Computed values

Crystal & Space group & Case & Functional & Remark & Result \\
\hline
NiAl₅ intermetallic & P4/mmm & - & GGA-PBEsol & - & lowest zone-centre optic mode frequency (negative when imaginary) 75.23 1/cm \\
MgAl2GeO6 & C2/c & - & DD-r2SCANH & - & computed largest Eg near the Fermi energy 6.684 eV; computed energy of the lowest unoccupied state relative to the highest occupied state 6.684 eV \\
N₂SSnY₄ & P6̄m2 & neutral nitrogen-site vacancy, 32-atom supercell & r²SCAN & - & average displacement of first-nearest-neighbor atoms away from the defect site 0.091 angstrom; max. displacement of host atoms 0.099 angstrom \\
TiTa & P4/nmm & (100) surface, 14.7 Å film & SG4 & - & surface energy σ 2.25 J m⁻² \\
Pd₅Ag intermetallic & P4/mmm & (101)-oriented surface, 10.7 Å thick film & MS1 & - & work function φ 4.64 eV \\
delafossite CoO₂Pd & - & tellurium-for-cobalt substitution, 1-in-7 replacement & r²SCAN & - & cell parameter a 2.890 angstrom; c 18.07 angstrom; average distance from the dopant site to its 6 nearest neighbors 2.096 angstrom; change in cell volume per atom 6.475 % \\
GdNiAl intermetallic & P6̄2m & - & SevenNet-0 (machine-learned potential) & - & compression modulus 92 GPa \\
iridium cobalt germanide (Ir₂CoGe₄) & C2/m & - & SevenNet-l3i5 (machine-learned potential) & - & ΔHf -0.29 eV atom⁻¹ \\
Mg₂Sc₂Pt₃ intermetallic & R3̄m & (112̄0)-oriented surface, 9.1 Å thick film & HSE & - & DOS near EF (about ±0.2 eV) 0.440 states/eV per atom \\
molybdenum telluride (MoTe₂) & P2₁/m & nanosheet, 2 layers thick & rev-vdW-DF2 & doubtful: the average over energy may be far from the value at the Fermi level itself, and can even change the other way & DOS near EF (about ±0.2 eV) 0.252 states/eV per atom \\
Ti6CoS2 & P31m & neutral S vacancy, 27-atom cell, from the pure elements & GGA-PBEsol & - & ΔEf 4.98 eV \\
Pd3Se & P1 & - & HSE & - & DOS near EF (about ±0.4 eV) 0.288 states/eV per atom \\
PbCd2STe2 & P3m1 & - & GGA-PBEsol & - & computed smallest direct gap 1.241 eV \\
Ca₃Pd₈Au intermetallic & R3m & copper-for-gold substitution, 1-in-4 replacement & PET-OMat-S (machine-learned potential) & - & substitution energy E_sub 0.73 eV \\
iron nickel boride (Fe₃Ni₂₀B₆) & Fm3̄m & neutral boron-site vacancy, supercell size: 29 atoms, reference: pure elements & r²SCAN & - & ΔEf 1.83 eV \\
ZrTiSn & P4/nmm & Ta substituting for Zr, 1 in 8 & r²SCAN & - & cell parameter a 3.996 angstrom; c 7.761 angstrom; average distance from the dopant site to its 5 nearest neighbors 2.893 angstrom; change in cell volume per atom -1.447 % \\
rhodium cobalt sulfide (RhCo₈S₈) & I4/mmm & tin-for-cobalt substitution, 1-in-16 replacement & r²SCAN & - & DOS near EF (about ±0.4 eV) 0.519 states/eV per atom \\
GeSe₂ & I4̄2d & niobium-for-germanium substitution, 1-in-10 replacement & mTASK & - & total magnetization of the cell 1 μ_B; highest spin magnetic moment among all atomic sites 0.815 μ_B \\
RuPtZnAl intermetallic & F4̄3m & (110)-oriented surface, 17.0 Å thick film & r²SCAN & - & work function φ 4.86 eV \\
barium tin sulfide (Ba₅SnS₆) & C2/m & (010)-oriented surface, 6.6 Å thick film & SCAN+rVV10 & - & ionisation energy 2.96 eV \\
Ge₂SeTe & Pmc2₁ & nanosheet, 2 layers thick & DFT-LDA & doubtful: the cells may differ in a second way, such as a distortion that only some of them made, so their differences needn't come from the stated change & ionisation energy 4.58 eV \\
MgScPt intermetallic & Pnma & neutral platinum-site vacancy, supercell size: 24 atoms, reference: pure elements & LAK & doubtful: it includes the strain energy of another functional's geometry & ΔEf 3.31 eV \\
Cr2Co2Ni3Pt & Fmmm & - & GGA-PBEsol & doubtful & ΔHf -0.01 eV atom⁻¹ \\
MgHf₄In₅ intermetallic & P4/mmm & - & GGA-PBEsol & without LO-TO splitting & top zone-centre optical mode 204 1/cm \\